{"formula": "zinc-blende BeSe", "sg": "F-43m", "xc": "DD-RSH-CAM with spin-orbit coupling", "calculated smallest vertical gap relative to the band gap Eg, both from DD-RSH-CAM [eV]": 1.99}
{"formula": "SrCaSi", "sg": "Pnma", "xc": "DD-RSH-CAM with spin-orbit coupling", "calculated smallest vertical gap relative to the band gap Eg, both from DD-RSH-CAM [eV]": 0.02}
{"formula": "NaGeH(OH)", "sg": "R-3m", "xc": "DD-RSH-CAM with spin-orbit coupling", "calculated smallest vertical gap relative to the band gap Eg, both from DD-RSH-CAM [eV]": 0.00}
{"formula": "Fr2NaInI6", "sg": "Fm-3m", "xc": "DD-RSH-CAM with spin-orbit coupling", "calculated smallest vertical gap relative to the band gap Eg, both from DD-RSH-CAM [eV]": 0.00}
{"formula": "BaSnTe2", "sg": "R-3m", "xc": "DD-RSH-CAM with spin-orbit coupling", "calculated smallest vertical gap relative to the band gap Eg, both from DD-RSH-CAM [eV]": 0.00}
{"formula": "CdZnAs4", "sg": "F222", "xc": "DD-RSH-CAM with spin-orbit coupling", "calculated smallest vertical gap relative to the band gap Eg, both from DD-RSH-CAM [eV]": 0.52}
{"formula": "CsTlTeS2", "sg": "Cc", "xc": "DD-RSH-CAM with spin-orbit coupling", "calculated smallest vertical gap relative to the band gap Eg, both from DD-RSH-CAM [eV]": 0.07}
{"formula": "Ga2SnBr4", "sg": "C2/m", "xc": "DD-RSH-CAM with spin-orbit coupling", "calculated smallest vertical gap relative to the band gap Eg, both from DD-RSH-CAM [eV]": 0.21}